| compound | system | method | remark | work function [eV] |
|---|---|---|---|---|
| SrMgLaIn | (110) film, about 14 Å thick, with Pb for the outermost In | DFT (PBEsol) | - | 3.30 |
| CoSb2O3Br2 | Pb substituting for Sb in a sheet, 12.5% Pb | PBEsol+U | not the ground state; doubtful | 5.88 |